{"compound": "Ba2NH", "space_group": "R-3m", "method": "r²SCAN", "mean Bader basin volume V_Bader of Ba [Å³]": 29.0, "mean Bader basin volume V_Bader of N [Å³]": 20.6, "mean Bader basin volume V_Bader of H [Å³]": 17.4}
{"compound": "Rb3PaU3Te8", "space_group": "R-3m", "method": "r²SCAN+rVV10", "mean Bader basin volume V_Bader of Rb [Å³]": 30.4, "mean Bader basin volume V_Bader of Pa [Å³]": 23.8, "mean Bader basin volume V_Bader of U [Å³]": 24.6, "mean Bader basin volume V_Bader of Te [Å³]": 50.5}
{"compound": "Ca3YPd4", "space_group": "P4/mmm", "method": "r²SCAN", "mean Bader basin volume V_Bader of Ca [Å³]": 13.7, "mean Bader basin volume V_Bader of Y [Å³]": 15.1, "mean Bader basin volume V_Bader of Pd [Å³]": 29.2}
{"compound": "BaSn2F11", "space_group": "Cmmm", "method": "r²SCAN", "mean Bader basin volume V_Bader of Ba [Å³]": 24.8, "mean Bader basin volume V_Bader of Sn [Å³]": 9.4, "mean Bader basin volume V_Bader of F [Å³]": 16.5}